{"formula": "TiAl3(001) [I4/mmm]/AlInP2(100) [P-4m2] [zincblende (110)]", "xc": "r²SCAN+rVV10", "shortest interfacial contact distance [angstrom]": 2.53, "interface dipole Δ [eV]": -0.45}
{"formula": "Nb4N5(100) [I4/m]/GeO2(100) [P42/mnm]", "xc": "r²SCAN+rVV10", "shortest interfacial contact distance [angstrom]": 2.12, "interface dipole Δ [eV]": -2.41}
{"formula": "PtSn(10-11) [P63/mmc]/BaAl2Te4(100) [P4/nbm]", "xc": "r²SCAN+rVV10", "shortest interfacial contact distance [angstrom]": 2.50, "interface dipole Δ [eV]": 0.56}
{"formula": "Ta4N5(100) [I4/m]/Ag2GeS3(100) [Cmc21]", "xc": "r²SCAN+rVV10", "shortest interfacial contact distance [angstrom]": 2.42, "interface dipole Δ [eV]": -1.07}
{"formula": "TaB2(10-11) [P6/mmm]/ZrO2(100) [P42/nmc]", "xc": "r²SCAN+rVV10", "shortest interfacial contact distance [angstrom]": 2.02, "interface dipole Δ [eV]": 1.54}
{"formula": "YbHg(111) [Pm-3m]/MgAl2C2(0001) [P-3m1]", "xc": "r²SCAN+rVV10", "shortest interfacial contact distance [angstrom]": 2.73, "interface dipole Δ [eV]": 0.41}
{"formula": "CrB4(001) [Pnnm]/B6O(0001) [R-3m]", "xc": "r²SCAN+rVV10", "shortest interfacial contact distance [angstrom]": 1.72, "interface dipole Δ [eV]": 0.02}
{"formula": "Ag2F(01-11) [P-3m1]/NaH(100) [Fm-3m]", "xc": "r²SCAN+rVV10", "shortest interfacial contact distance [angstrom]": 1.82, "interface dipole Δ [eV]": 1.80}
{"formula": "Pd4Se(001) [P-421c]/NaI(100) [Fm-3m]", "xc": "r²SCAN+rVV10", "shortest interfacial contact distance [angstrom]": 2.66, "interface dipole Δ [eV]": 1.14}
{"formula": "YSi2(001) [I41/amd]/Nd2O2Se(01-11) [P-3m1]", "xc": "r²SCAN+rVV10", "shortest interfacial contact distance [angstrom]": 1.72, "interface dipole Δ [eV]": 1.33}
{"formula": "Pm-3m TaIr3(100) on P-3m1 La2O3(0001)", "xc": "r²SCAN+rVV10", "shortest interfacial contact distance [angstrom]": 1.93, "interface dipole Δ [eV]": 2.18}
{"formula": "Ta2GaC(0001) [P63/mmc]/CaI2(0001) [P-3m1]", "xc": "r²SCAN+rVV10", "shortest interfacial contact distance [angstrom]": 2.98, "interface dipole Δ [eV]": 1.49}
{"formula": "ZrTe3(10-1) [P21/m]/Cu3TaS4(110) [P-43m]", "xc": "r²SCAN+rVV10", "shortest interfacial contact distance [angstrom]": 2.51, "interface dipole Δ [eV]": -0.34}
{"formula": "NbIr(101) [P4/mmm]/Fe2O3(0001) [R-3c]", "xc": "r²SCAN+rVV10", "shortest interfacial contact distance [angstrom]": 2.07, "interface dipole Δ [eV]": 0.94}
{"formula": "NiSb(10-10) [P63/mmc]/ScAl3N4(010) [Cm] [wurtzite (11-20)]", "xc": "r²SCAN+rVV10", "shortest interfacial contact distance [angstrom]": 2.19, "interface dipole Δ [eV]": 1.02}
{"formula": "P4/mmm MnPt(001) on I-42d AgAlS2(101)", "xc": "r²SCAN+rVV10", "shortest interfacial contact distance [angstrom]": 2.56, "interface dipole Δ [eV]": 0.03}